tetragonal RuPt2Ni2Ga5 intermetallic (P4mm) (at 2 GPa) was studied in MVS, where its density of states within about 0.2 eV of the Fermi level equals 0.363 states/eV per atom.

Within vdW-DF-cx, cubic La3RuPb intermetallic (Pm-3m) (on the lattice of La3RuSn) is found to have a density of states within about 0.2 eV of the Fermi level of 0.602 states/eV per atom.

Within SCAN, trigonal CdMg2S2Te (P3m1) is found to have a density of states within about 0.2 eV of the Fermi level of 0.060 states/eV per atom.

Within r2SCAN, tetragonal Nb5Mn4Ru intermetallic (P4/mmm) is found to have a density of states within about 0.2 eV of the Fermi level of 0.411 states/eV per atom.

Within r2SCAN, SnHg3STe3 (P3m1) is found to have a density of states within about 0.2 eV of the Fermi level of 0.072 states/eV per atom.

Ag6CdGa (P4/mmm) was studied in r2SCAN, where its density of states within about 0.2 eV of the Fermi level equals 0.291 states/eV per atom.

Within LAK, RuNiAl2 (P4/mmm) (+3% biaxial strain in the (100) plane) is found to have a density of states within about 0.2 eV of the Fermi level of 0.203 states/eV per atom and a mean Fermi velocity of 6.806 10⁵ m/s.

Within SOGGA, hexagonal Hf6NiGa2 intermetallic (P-62m) (-1% uniaxial strain along [0001]) is found to have a density of states within about 0.2 eV of the Fermi level of 1.001 states/eV per atom and a uniaxial stress, positive in tension of -1.720 GPa.